compound; space group; case; functional; surface energy [J/m2]
ZrAuIn (11-20) surface; #186; d_slab = 9.1 Å; PET-OMAD-S (machine-learned potential); 1.47